First-principles data

When the (0001) surface of Al2Se3 [P-3m1] is calculated with r²SCAN+rVV10, the ionisation energy is 6.53 eV.
When a (10-1) slab of monoclinic TiSn9O20 [C2/m, no. 12] is calculated with DFT (r2SCAN), the ionisation energy is 7.68 eV.